Simulation summary

ScTiW2 (P4/nmm); r2SCAN; theoretical density 10.45 g/cm³; cohesive energy 6.13 eV per atom; N(EF) 0.569 per eV per atom